We ran RPBE//r2SCAN+rVV10 on the etch step (*O)2Si(OH)2 + H2O(g) → (*O)Si(OH)3 + *OH (H2O breaking the Si-O back bond, with a neighbouring group of the surface as the proton's relay; once the site has reacted with 1 H2O) on amorphous SiO₂ surface with 1.4 free OH/nm² (scission of the 1.63 Å bond at the Si with starting Si-O bonds of 1.61, 1.62, 1.63 and 1.63 Å, in-plane cell area 1.45 nm²) (remark: r2SCAN+rVV10 missed its lab check on barriers; one patch of a glass that a learned potential made; one site of one small amorphous model; the surface is metastable, as it has a lower form) and found that its activation barrier (from the adsorbed state) is 2.15 eV, its transition-state energy (relative to the separated reactants) is 2.14 eV and its reverse barrier is 1.90 eV.
When the etch step (*N)SiF3 + CH3F(g) → *N(CH3) + SiF4(g) (CH3F breaking the last Si-N back bond; once the site has reacted with 2 HF) on β-Si₃N₄(0001) slab covered with 6.0 F/nm² and 6.0 NH/nm² (periodic slab with a lateral area of 1.50 nm²) is calculated with RPBE//r2SCAN+rVV10 (remark: r2SCAN+rVV10 missed its lab check on barriers), the activation barrier (from the adsorbed state) is 3.26 eV, the transition-state energy (relative to the separated reactants) is 3.31 eV, the reverse barrier (from the adsorbed products) is 4.15 eV and the overall barrier (largest rise from any state to a later one, desorption included) is 3.31 eV.
When the etch step (*Ge)2(*GeI)GeI + HI(g) → (*Ge)2GeI2 + *GeHI (HI breaking the Ge-Ge dimer bond) on (2×1) Ge(100) with one iodine atom chemisorbed on each atom of the surface dimers (periodic slab with a lateral area of 1.28 nm²) is calculated with HSE06-D3(BJ)//r2SCAN+rVV10 with a ωB97M-V cluster correction (remark: r2SCAN+rVV10 missed its lab check on barriers), the activation barrier (from the adsorbed state) is 2.67 eV, the transition-state energy (relative to the separated reactants) is 2.42 eV, the reverse barrier is 1.55 eV and the overall barrier (largest rise from any state to a later one) is 2.67 eV.
When the reaction Si-H* + AlMe3 → Si-Me* + AlHMe2 (ligand's swap with surface hydrogen) on (2×1) dimer reconstruction of silicon (100) bearing one chemisorbed hydrogen atom on each dimer atom (periodic cell with a 1.18 nm² cross section) is calculated with HSE06-D3(BJ)//r2SCAN+rVV10 with a ωB97M-V cluster correction (remark: not checked against measurements), the activation barrier (from the adsorbed state) is 1.04 eV, the transition-state energy (relative to the separated reactants) is 0.50 eV, the reverse barrier (from the adsorbed products) is 1.11 eV and the overall barrier (largest rise from any state to a later one, desorption included) is 1.04 eV.
We ran RPBE//r2SCAN+rVV10 on the etch step *AsH + HCl(g) → Cl (on 1 Ga) + *AsH-H (HCl splitting its H-Cl bond; once the site has reacted with 1 HCl) on bare GaAs(110) (1.35 nm² cell) (remark: not checked against measurements; a barrierless path may exist) and found that its activation barrier (from the adsorbed state) is 0.77 eV, its transition-state energy (relative to the separated reactants) is 0.61 eV and its reverse barrier is 0.55 eV.
When the reaction O-H* + (O)2Ta(NtBu)(NEt2)* → (O)3Ta(NtBu)* + HNEt2 (later ligand exchange; following O-H* + Ta(NtBu)(NEt2)3 → O-Ta(NtBu)(NEt2)2* + HNEt2 and then O-H* + O-Ta(NtBu)(NEt2)2* → (O)2Ta(NtBu)(NEt2)* + HNEt2; the grafted Ta is bonded to two O and one OH of the surface) on hydroxylated α-Al2O3(0001), with 15.3 bridging OH per nm² (1.37 nm² cell) is calculated with RPBE//r2SCAN+rVV10 (remark: r2SCAN+rVV10 missed its lab check on barriers), the activation barrier is 0.25 eV, the reverse barrier (from the adsorbed products) is 0.68 eV and the overall barrier (largest rise from any state to a later one, desorption included) is 0.25 eV.
When the reaction (O)2Ti(OiPr)2* + H2O → (O)2Ti(OH)(OiPr)* + iPrOH (co-reactant's ligand exchange; following O-H* + Ti(OiPr)4 → O-Ti(OiPr)3* + iPrOH and then O-H* + O-Ti(OiPr)3* → (O)2Ti(OiPr)2* + iPrOH; the grafted Ti is bonded to two O of the surface) on hydroxylated anatase TiO₂(001) (4.7 terminal OH nm⁻²) (1.28 nm² slab cell) is calculated with HSE06-D3(BJ)//r2SCAN+rVV10 (remark: r2SCAN+rVV10 missed its lab check on barriers), the activation barrier (from the adsorbed state) is 0.41 eV, the transition-state energy (relative to the separated reactants) is -0.16 eV, the reverse barrier (from the adsorbed products) is 0.21 eV and the overall barrier (largest rise from any state to a later one, desorption included) is 0.90 eV.